DFT results

DFT-PBE predicts that neutral Zn on the Hg site in HgZnS2 in R3m (28 atoms per supercell) has an avg. 1NN radial relaxation around the defect (+ outward, − inward) of -0.183 Å and a largest atomic shift in the host crystal of 0.212 Å.